r2SCAN+rVV10 with HSE06 band edges gives a cubic RbF(100)/cubic RbBr(100) stack a valence-band offset (film minus the substrate) of -1.16 eV and a conduction-band offset (film minus the substrate) of 1.22 eV. r2SCAN with HSE06 band edges gives the interface between Rh$_2$Si and GaAs(001) (remark: this method failed a lab check: a barrier's change between two contacts on one III–V crystal; this method failed a lab check: a barrier's change between two nitrides or other such compounds on Si or Ge) a φ$_{Bn}$ of 0.769 eV and a φ$_{Bp}$ of 0.456 eV. a dielectric-dependent hybrid + spin-orbit coupling predicts that the junction between CaHfO$_3$ and AgNbO$_3$, (001) orientation, at the in-plane lattice constant of SrTiO$_3$ has a valence-band offset (first layer minus the second layer) of -1.24 eV, a calculated band gap of the first layer of 6.71 eV and a calculated band gap of the second layer of 2.18 eV. r2SCAN+rVV10 with HSE06 band edges predicts that cubic MgPd(111) on trigonal CaZn$_2$P$_2$(0001) (remark: this method failed a lab check: a barrier's change between two metals on one substrate) has a φ$_{Bn}$ of 1.14 eV and a φ$_{Bp}$ of 0.354 eV. r2SCAN+rVV10 gives P63/mmc Zr2InN(0001) on P63/mmc TlInS2(0001) a shortest distance across the interface of 2.92 Å and a dipole potential step across the interface of 1.12 eV. r2SCAN+rVV10 gives the cubic SrCl$_2$(111)/hexagonal BaAgSb(0001) interface a work of interfacial separation of 0.381 J/m^2, a shortest distance across the interface of 3.17 Å and a dipole potential step across the interface of 1.47 eV. r2SCAN+rVV10 with HSE06 band edges predicts that a chalcopyrite-type CuPN$_2$(101)/tetragonal Ca$_4$As$_2$O(001) stack has a valence-band offset (film minus the substrate) of -1.11 eV and a conduction-band offset (film minus the substrate) of 0.318 eV. r2SCAN+rVV10 predicts that Cu(001) deposited on orthorhombic perovskite-type LaInO$_3$(100) (remark: this method failed a lab check: a work of adhesion's change between two substrates) has a work of separation (WoS) of 1.48 J/m^2, a work of adhesion W$_{ad}$ (at most 2γ_metal) of 1.48 J/m^2 and a wetting angle of 105 °. HSE06 with r2SCAN's spin-orbit shift gives PtSeTe/BiITe bilayer a calculated band gap of the bottom layer of 1.17 eV and a calculated band gap of the top layer of 1.13 eV. r2SCAN with hybrid band edges gives B$_{0.9}$Ba$_{0.1}$O$_{1.45}$/GaN (remark: a learned potential made the glass; this method failed a lab check: barrier for electrons) a conduction band offset (CBO, the insulator relative to the semiconductor) of 3.64 eV. r2SCAN+rVV10 predicts that the tetragonal Sn(100)/trigonal TiSe$_2$(0001) interface has a work of interfacial separation of 0.550 J/m^2, a shortest distance across the interface of 2.90 Å and a work function of the film minus that of the substrate of -1.40 eV. r2SCAN+rVV10 with HSE06 band edges gives PbFI/PtSe$_2$ bilayer a conduction-band offset (top layer minus the bottom layer) of -0.140 eV. r2SCAN+rVV10 predicts that the tetragonal AlGaAs$_2$(112) [zincblende (110)]/zircon-type HfSiO$_4$(101) interface has a work of interfacial separation of 0.811 J/m^2, a shortest distance across the interface of 1.79 Å and a dipole potential step across the interface of 1.77 eV. r2SCAN+rVV10 predicts that Pmc21 ScAlN2(100) [wurtzite (11-20)] on Immm RbO(011) has a work of interfacial separation of 0.576 J/m^2, a shortest distance across the interface of 2.25 Å and a dipole potential step across the interface of 2.43 eV. r2SCAN+rVV10 predicts that Im-3m Nb(110) on Amm2 BaTiO3(010) (remark: this method failed a lab check: work of separation) has a work of interfacial separation of 2.09 J/m^2. r2SCAN+rVV10 with HSE06 band edges predicts that Fm-3m NiSi2(111) on C2/c LaNbO4(110) (remark: this method failed a lab check: a barrier's change between two metals on one substrate) has a φ$_{Bn}$ of 2.30 eV and a φ$_{Bp}$ of 2.96 eV. r2SCAN+rVV10 gives P21/c HfO2(11-1) on Fm-3m SrTe(100) a work of interfacial separation of 0.646 J/m^2, a shortest distance across the interface of 2.44 Å and a dipole potential step across the interface of 0.320 eV. r2SCAN+rVV10 predicts that Mo$_{0.25}$W$_{0.75}$Te$_2$/phosphorene bilayer has a binding energy per unit area of 18.9 meV/Å^2, an interlayer separation of 3.66 Å and an interlayer dipole step of -0.141 eV. r2SCAN+rVV10 predicts that the matlockite-type BaHCl(001)/t-HfO$_2$(001) interface has a work of interfacial separation of 0.633 J/m^2, a shortest distance across the interface of 2.49 Å and a dipole potential step across the interface of -0.508 eV. r2SCAN+rVV10 predicts that the cubic SrSe(100)/cubic BeSe(110) interface has a work of interfacial separation of 0.285 J/m^2, a shortest distance across the interface of 2.29 Å and a dipole potential step across the interface of -0.708 eV. r2SCAN+rVV10 gives Fd-3m Si(111) on R-3m Sb2Te3(0001) a work of interfacial separation of 0.812 J/m^2, a shortest distance across the interface of 2.60 Å and a dipole potential step across the interface of 0.399 eV. r2SCAN+rVV10 with HSE06 band edges gives the 1T-TaS$_2$–ZrSe$_2$ monolayer interface (remark: this method failed a lab check: a barrier's change between two contacts, against spectra) a φ$_{Bn}$ of 0.373 eV and a φ$_{Bp}$ of 0.670 eV. r2SCAN+rVV10 gives I4/mmm TiAl3(112) on R-3m KTbS2(10-14) (remark: this method failed a lab check: work of separation) a work of interfacial separation of 0.683 J/m^2. r2SCAN+rVV10 with HSE06 band edges predicts that P6/mmm TaB2(10-12) on Pm-3m KHgF3(110) (remark: this method failed a lab check: a barrier's change between two metals on one substrate) has a φ$_{Bn}$ of -0.245 eV and a φ$_{Bp}$ of 2.41 eV.